DFT results

1. isolated neutral Mo–Cs atom pair, zero of energy at infinitely separated atoms, lowest electronic state obtained: scalar-relativistic CCSD(T) (remark: not checked against measurements) interaction energy (1.4 Å apart) 57.46 eV, interaction energy (1.5 Å apart) 38.75 eV, interaction energy (1.6 Å apart) 26.12 eV, interaction energy (1.8 Å apart) 11.74 eV, interaction energy (2.2 Å apart) 2.512 eV
2. an isolated pair of neutral In and Au atoms, lowest electronic state found, relative to the separate atoms: scalar-relativistic ωB97M-V (remark: not checked against measurements) interaction energy (1.5 Å apart) 36.55 eV, interaction energy (1.6 Å apart) 22.70 eV, interaction energy (1.8 Å apart) 7.624 eV, interaction energy (2 Å apart) 1.154 eV, interaction energy (2.2 Å apart) -1.517 eV, interaction energy (2.4 Å apart) -2.496 eV
3. isolated neutral Ag–In atom pair, zero of energy at infinitely separated atoms, lowest electronic state obtained: scalar-relativistic r2SCAN (remark: not checked against measurements) interaction energy (1.4 Å apart) 46.57 eV, interaction energy (1.5 Å apart) 29.68 eV, interaction energy (1.6 Å apart) 18.67 eV, interaction energy (1.8 Å apart) 6.542 eV, interaction energy (2 Å apart) 1.354 eV, interaction energy (2.2 Å apart) -0.829 eV
4. isolated neutral S–Hf atom pair, zero of energy at infinitely separated atoms, lowest electronic state obtained: scalar-relativistic Hartree-Fock (remark: not checked against measurements; lacks spin-orbit coupling, which matters here) interaction energy (1.5 Å apart) 13.52 eV, interaction energy (1.6 Å apart) 7.089 eV, interaction energy (1.8 Å apart) -0.173 eV, interaction energy (2 Å apart) -3.021 eV
5. isolated neutral B–Cr atom pair, zero of energy at infinitely separated atoms, lowest electronic state obtained: scalar-relativistic ωB97M-V (remark: not checked against measurements) interaction energy (1.4 Å apart) 1.312 eV, interaction energy (1.5 Å apart) 0.332 eV, interaction energy (1.6 Å apart) -0.202 eV
6. an isolated pair of neutral Ga and Kr atoms, lowest electronic state found, relative to the separate atoms: scalar-relativistic CCSD(T) (remark: not checked against measurements) interaction energy (2.4 Å apart) 0.958 eV, interaction energy (2.6 Å apart) 0.490 eV, interaction energy (2.8 Å apart) 0.236 eV, interaction energy (3 Å apart) 0.100 eV, interaction energy (3.25 Å apart) 0.019 eV
7. isolated neutral B–V atom pair, zero of energy at infinitely separated atoms, lowest electronic state obtained: scalar-relativistic PBE0 (remark: not checked against measurements) interaction energy (0.35 Å apart) 733.0 eV, interaction energy (0.4 Å apart) 525.0 eV, interaction energy (0.45 Å apart) 388.7 eV, interaction energy (0.5 Å apart) 293.8 eV, interaction energy (0.6 Å apart) 169.3 eV, interaction energy (0.7 Å apart) 95.47 eV
8. isolated neutral Ni–Zr atom pair, zero of energy at infinitely separated atoms, lowest electronic state obtained: scalar-relativistic PBE0 (remark: not checked against measurements) interaction energy (0.6 Å apart) 993.9 eV, interaction energy (0.7 Å apart) 537.0 eV, interaction energy (0.8 Å apart) 298.4 eV, interaction energy (0.9 Å apart) 172.7 eV, interaction energy (1 Å apart) 102.8 eV, interaction energy (1.1 Å apart) 61.66 eV
9. isolated neutral Ge–Hg atom pair, zero of energy at infinitely separated atoms, lowest electronic state obtained: scalar-relativistic ωB97M-V (remark: not checked against measurements) interaction energy (1.4 Å apart) 34.78 eV, interaction energy (1.5 Å apart) 22.26 eV, interaction energy (1.6 Å apart) 14.17 eV, interaction energy (1.8 Å apart) 5.473 eV, interaction energy (2 Å apart) 1.786 eV, interaction energy (2.2 Å apart) 0.273 eV
10. isolated neutral Sr–Pd atom pair, zero of energy at infinitely separated atoms, lowest electronic state obtained: scalar-relativistic CCSD(T) (remark: not checked against measurements) interaction energy (0.45 Å apart) 3544.3 eV, interaction energy (0.5 Å apart) 2553.8 eV, interaction energy (0.6 Å apart) 1441.9 eV, interaction energy (0.8 Å apart) 527.2 eV, interaction energy (0.9 Å apart) 316.9 eV, interaction energy (1 Å apart) 192.3 eV
11. isolated neutral K–Mn atom pair, zero of energy at infinitely separated atoms, lowest electronic state obtained: scalar-relativistic r2SCAN (remark: not checked against measurements) interaction energy (1.8 Å apart) 3.836 eV, interaction energy (2 Å apart) 2.244 eV, interaction energy (2.2 Å apart) 1.333 eV, interaction energy (2.4 Å apart) 0.750 eV, interaction energy (2.6 Å apart) 0.378 eV, interaction energy (2.8 Å apart) 0.162 eV
12. an isolated pair of neutral F and Pb atoms, lowest electronic state found, relative to the separate atoms: scalar-relativistic r2SCAN (remark: not checked against measurements) interaction energy (0.6 Å apart) 644.9 eV, interaction energy (0.7 Å apart) 376.8 eV, interaction energy (0.8 Å apart) 228.8 eV
13. an isolated pair of neutral Cl and Pd atoms, lowest electronic state found, relative to the separate atoms: scalar-relativistic CCSD(T) (remark: not checked against measurements) interaction energy (1.3 Å apart) 25.48 eV, interaction energy (1.4 Å apart) 15.30 eV, interaction energy (1.5 Å apart) 8.613 eV, interaction energy (1.6 Å apart) 4.235 eV, interaction energy (1.8 Å apart) -0.403 eV, interaction energy (2 Å apart) -2.284 eV
14. an isolated pair of neutral Nb and Ta atoms, lowest electronic state found, relative to the separate atoms: scalar-relativistic Hartree-Fock (remark: not checked against measurements; lacks spin-orbit coupling, which matters here) interaction energy (1.1 Å apart) 134.1 eV, interaction energy (1.2 Å apart) 82.98 eV, interaction energy (1.3 Å apart) 51.40 eV, interaction energy (1.4 Å apart) 31.77 eV, interaction energy (1.5 Å apart) 19.44 eV, interaction energy (1.6 Å apart) 11.76 eV
15. isolated neutral S–Lu atom pair, zero of energy at infinitely separated atoms, lowest electronic state obtained: scalar-relativistic CCSD(T) (remark: not checked against measurements; less sure, as one determinant describes the pair poorly) interaction energy (1.1 Å apart) 77.52 eV, interaction energy (1.2 Å apart) 50.01 eV
16. isolated neutral Na–Te atom pair, zero of energy at infinitely separated atoms, lowest electronic state obtained: scalar-relativistic PBE0 (remark: not checked against measurements) interaction energy (0.7 Å apart) 395.9 eV, interaction energy (0.8 Å apart) 250.6 eV, interaction energy (0.9 Å apart) 156.2 eV, interaction energy (1 Å apart) 98.11 eV, interaction energy (1.1 Å apart) 63.00 eV, interaction energy (1.2 Å apart) 41.52 eV
17. isolated neutral Sb–Pt atom pair, zero of energy at infinitely separated atoms, lowest electronic state obtained: scalar-relativistic ωB97M-V (remark: not checked against measurements; lacks spin-orbit coupling, which matters here) interaction energy (1.2 Å apart) 133.4 eV, interaction energy (1.3 Å apart) 85.44 eV, interaction energy (1.4 Å apart) 54.19 eV, interaction energy (1.5 Å apart) 33.26 eV, interaction energy (1.6 Å apart) 19.66 eV, interaction energy (1.8 Å apart) 5.170 eV
18. isolated neutral N–Co atom pair, zero of energy at infinitely separated atoms, lowest electronic state obtained: scalar-relativistic CCSD(T) (remark: not checked against measurements) interaction energy (1 Å apart) 15.98 eV, interaction energy (1.1 Å apart) 7.550 eV, interaction energy (1.2 Å apart) 2.551 eV, interaction energy (1.3 Å apart) -0.230 eV, interaction energy (1.4 Å apart) -1.561 eV
19. an isolated pair of neutral Kr and Xe atoms, lowest electronic state found, relative to the separate atoms: scalar-relativistic LDA (remark: the same calculation in r2SCAN missed its lab check on noble gases' repulsion below 80 eV) interaction energy (1.3 Å apart) 88.87 eV, interaction energy (1.4 Å apart) 63.72 eV, interaction energy (1.5 Å apart) 46.41 eV, interaction energy (1.6 Å apart) 34.46 eV, interaction energy (1.8 Å apart) 19.55 eV, interaction energy (2 Å apart) 10.99 eV
20. isolated neutral Sn–Te atom pair, zero of energy at infinitely separated atoms, lowest electronic state obtained: scalar-relativistic Hartree-Fock (remark: not checked against measurements) interaction energy (0.35 Å apart) 9523.9 eV, interaction energy (0.4 Å apart) 6660.8 eV, interaction energy (0.45 Å apart) 4847.5 eV, interaction energy (0.5 Å apart) 3604.6 eV, interaction energy (0.6 Å apart) 2050.2 eV, interaction energy (0.7 Å apart) 1205.5 eV
21. isolated neutral P–Hg atom pair, zero of energy at infinitely separated atoms, lowest electronic state obtained: scalar-relativistic Hartree-Fock (remark: not checked against measurements) interaction energy (1.2 Å apart) 58.83 eV, interaction energy (1.3 Å apart) 39.19 eV, interaction energy (1.4 Å apart) 26.42 eV, interaction energy (1.5 Å apart) 17.95 eV, interaction energy (1.6 Å apart) 12.29 eV, interaction energy (1.8 Å apart) 5.979 eV
22. an isolated pair of neutral P and Rh atoms, lowest electronic state found, relative to the separate atoms: scalar-relativistic MP2 (remark: not checked against measurements) interaction energy (0.2 Å apart) 11999.6 eV, interaction energy (0.25 Å apart) 7356.4 eV, interaction energy (0.3 Å apart) 4852.1 eV, interaction energy (0.35 Å apart) 3381.8 eV, interaction energy (0.4 Å apart) 2386.7 eV, interaction energy (0.45 Å apart) 1702.8 eV
23. isolated neutral Ti–Os atom pair, zero of energy at infinitely separated atoms, lowest electronic state obtained: scalar-relativistic Hartree-Fock (remark: not checked against measurements) interaction energy (0.7 Å apart) 672.0 eV, interaction energy (0.8 Å apart) 383.2 eV, interaction energy (0.9 Å apart) 223.7 eV
24. isolated neutral F–W atom pair, zero of energy at infinitely separated atoms, lowest electronic state obtained: scalar-relativistic Hartree-Fock (remark: not checked against measurements) interaction energy (0.2 Å apart) 10376.8 eV, interaction energy (0.25 Å apart) 6367.8 eV, interaction energy (0.3 Å apart) 4116.4 eV, interaction energy (0.35 Å apart) 2732.2 eV, interaction energy (0.4 Å apart) 1879.5 eV, interaction energy (0.45 Å apart) 1335.5 eV
25. an isolated pair of neutral S and Cd atoms, lowest electronic state found, relative to the separate atoms: scalar-relativistic LDA (remark: not checked against measurements) interaction energy (0.25 Å apart) 8173.9 eV, interaction energy (0.3 Å apart) 5442.3 eV, interaction energy (0.35 Å apart) 3764.1 eV, interaction energy (0.4 Å apart) 2633.6 eV, interaction energy (0.45 Å apart) 1892.0 eV, interaction energy (0.5 Å apart) 1396.1 eV
26. isolated neutral Sc–Tl atom pair, zero of energy at infinitely separated atoms, lowest electronic state obtained: scalar-relativistic CCSD(T) (remark: not checked against measurements; lacks spin-orbit coupling, which matters here) interaction energy (1.1 Å apart) 122.7 eV, interaction energy (1.2 Å apart) 83.42 eV, interaction energy (1.3 Å apart) 57.31 eV, interaction energy (1.4 Å apart) 39.65 eV, interaction energy (1.5 Å apart) 27.61 eV, interaction energy (1.6 Å apart) 19.25 eV
27. isolated neutral Si–Mo atom pair, zero of energy at infinitely separated atoms, lowest electronic state obtained: scalar-relativistic PBE0 (remark: not checked against measurements) interaction energy (1.8 Å apart) 0.358 eV, interaction energy (2 Å apart) -1.458 eV, interaction energy (2.2 Å apart) -1.903 eV
28. isolated neutral B–Ba atom pair, zero of energy at infinitely separated atoms, lowest electronic state obtained: scalar-relativistic CCSD(T) (remark: not checked against measurements) interaction energy (0.45 Å apart) 821.4 eV, interaction energy (0.5 Å apart) 618.1 eV, interaction energy (0.6 Å apart) 360.6 eV, interaction energy (0.7 Å apart) 222.0 eV, interaction energy (0.8 Å apart) 144.2 eV, interaction energy (0.9 Å apart) 96.58 eV
29. isolated neutral Cr–Sb atom pair, zero of energy at infinitely separated atoms, lowest electronic state obtained: scalar-relativistic ωB97M-V (remark: not checked against measurements) interaction energy (1.3 Å apart) 47.88 eV, interaction energy (1.4 Å apart) 31.66 eV, interaction energy (1.5 Å apart) 20.70 eV, interaction energy (1.6 Å apart) 13.31 eV, interaction energy (1.8 Å apart) 4.793 eV, interaction energy (2 Å apart) 0.863 eV
30. isolated neutral V–Xe atom pair, zero of energy at infinitely separated atoms, lowest electronic state obtained: scalar-relativistic LDA (remark: not checked against measurements) interaction energy (1.3 Å apart) 53.15 eV, interaction energy (1.4 Å apart) 36.33 eV, interaction energy (1.5 Å apart) 24.71 eV, interaction energy (1.6 Å apart) 16.67 eV, interaction energy (1.8 Å apart) 7.259 eV, interaction energy (2 Å apart) 2.826 eV
31. an isolated pair of neutral Zn and Ag atoms, lowest electronic state found, relative to the separate atoms: scalar-relativistic LDA (remark: not checked against measurements) interaction energy (1.3 Å apart) 38.45 eV, interaction energy (1.4 Å apart) 23.86 eV, interaction energy (1.5 Å apart) 14.61 eV, interaction energy (1.6 Å apart) 8.716 eV, interaction energy (1.8 Å apart) 2.562 eV, interaction energy (2 Å apart) 0.131 eV
32. an isolated pair of neutral Si and As atoms, lowest electronic state found, relative to the separate atoms: scalar-relativistic PBE0 (remark: not checked against measurements) interaction energy (1.1 Å apart) 49.24 eV, interaction energy (1.2 Å apart) 32.10 eV, interaction energy (1.3 Å apart) 20.13 eV, interaction energy (1.4 Å apart) 11.74 eV, interaction energy (1.5 Å apart) 5.963 eV, interaction energy (1.6 Å apart) 2.099 eV